RPBE//rev-vdW-DF2 predicts that the reaction HfH(cyclo[CCHCHCHCH])(NH)* → Hf(cyclo[CCHCHCHCH])(NH)* + H* on Hf/N-terminated HfN(100) (remark: this method puts whole depositions too far uphill) has a ΔE_r (each adsorbed species calculated separately) of 0.79 eV.